crystal & theory & interatomic distance from titanium to the nitrogen atom of the leaving ligand in the reactant [angstrom] & total WMBO to the leaving ligand & relaxed stretching force constant of the bond being broken [N/m] & q$_{Bader}$(leaving ligand) in the reactant [e] & D$_{e}$ (frozen fragment geometries) [kJ/mol] \\
\hline
gas-phase reaction Ti(NH2)2(NMe2)2 → Ti(NH2)(NMe2)2 + NH2 & PBE0-D3(BJ) & 1.913 & 0.97 & 298 & -0.58 & 407 \\
gas-phase reaction TiMe(NMe2)3 → TiMe(NMe2)2 + NMe2 & PBE0-D3(BJ) & 1.887 & 1.01 & 318 & -0.50 & 365 \\